Simulation summary

| Compound | Space group | System | Theory | Remark | Result |
|---|---|---|---|---|---|
| Ta4FeZn(101) surface | No. 124 | thickness t = 5.8 Å | HSE06 | - | density of states within about 0.2 eV of the Fermi level 0.714 states/eV per atom |
| CoGa2Al6 | P-62m | - | HSE06 | - | density of states within about 0.2 eV of the Fermi level 0.207 states/eV per atom |
| Sc2AgGa2 | No. 12 | - | PBEsol | - | density of states within about 0.2 eV of the Fermi level 0.619 states/eV per atom; shear modulus (Hill average) 41.08 GPa; Young's modulus (Hill average) 107.1 GPa; Poisson's ratio (Hill average) 0.304; longitudinal speed of sound in a polycrystal 4.933 km/s; transverse speed of sound in a polycrystal 2.618 km/s |
| Hf2O(010) surface | No. 58 | thickness t = 8.5 Å | vdW-DF-cx | - | density of states within about 0.2 eV of the Fermi level 0.986 states/eV per atom |
| SrNiCu2(10-10) surface | No. 166 | thickness t = 5.9 Å | WC | doubtful | density of states within about 0.2 eV of the Fermi level 0.685 states/eV per atom |
| Au3SnSb2 | I4/mmm | (100) surface, 4.0 Å film | PBEsol | - | density of states within about 0.2 eV of the Fermi level 0.411 states/eV per atom |
| Ca2RuZn6(0001) surface | No. 164 | thickness t = 5.8 Å | HISS | - | density of states within about 0.2 eV of the Fermi level 0.481 states/eV per atom |
| BaRhPd2Ga4 | R-3m | (11-20) surface, 8.5 Å film | vdW-DF-cx | - | density of states within about 0.2 eV of the Fermi level 0.447 states/eV per atom |
| CoNiGe | - | (10-10)-cut slab, film thickness ~11 Å, plane indexed on the ordered lattice | BEEF-vdW | doubtful | density of states within about 0.2 eV of the Fermi level 0.947 states/eV per atom; spin polarisation near the Fermi level -31.02 %; largest spin moment on one atom 1.262 μB |
| Sc4Rh2CoPd | R-3m | (10-10) surface, 5.2 Å film | HSE06 | - | density of states within about 0.2 eV of the Fermi level 0.539 states/eV per atom |
| Nb2FeGa3(10-10) surface | No. 194 | thickness t = 4.4 Å | HSE06 | - | density of states within about 0.2 eV of the Fermi level 0.394 states/eV per atom; spin polarisation near the Fermi level 42.26 %; largest spin moment on one atom 2.681 μB |
| Nb2CSb(11-20) surface | No. 166 | thickness t = 11.4 Å | r2SCAN+SOC | - | density of states within about 0.2 eV of the Fermi level 0.639 states/eV per atom |
| BaScAu(100) surface | No. 129 | thickness t = 7.2 Å | BEEF-vdW | - | density of states within about 0.2 eV of the Fermi level 1.738 states/eV per atom |
| Hf2TaNbO8 | Cmm2 | (100) surface, 10.2 Å film | PBEsol | doubtful: a label or description may not fit the structure that was computed | density of states within about 0.2 eV of the Fermi level 0.462 states/eV per atom |
| Au2Cu3 | R-3m | (0001) surface, 14.3 Å film | WC | - | density of states within about 0.2 eV of the Fermi level 0.322 states/eV per atom |
| HfTi4N5 | No. 139 | - | HSE06 | - | density of states within about 0.2 eV of the Fermi level 0.334 states/eV per atom |